DFT results

K2Cu2PaSe4 (space group C2/m) | r2SCAN+rVV10 shifted to the HSE06 gap | n∞: 2.42 | ε∞: 5.86 | n(589 nm): 2.61 | Δn (long-wavelength limit): 0.232 | Δn at 589 nm: 0.307 | direct optical absorption onset E_onset at 1 μm⁻¹: 2.13 eV
BiHg4Se2Cl5 (space group P21/c) | r2SCAN shifted to the HSE06 gap + spin-orbit coupling | n∞: 2.38 | ε∞: 5.64 | n(589 nm): 2.57 | Δn (long-wavelength limit): 0.183 | Δn at 589 nm: 0.242 | direct optical absorption onset E_onset at 1 μm⁻¹: 2.76 eV